Dy5Os2O12 [C2/m] / HSE (remark: 4f levels left out) / theoretical min. direct gap 1.41 eV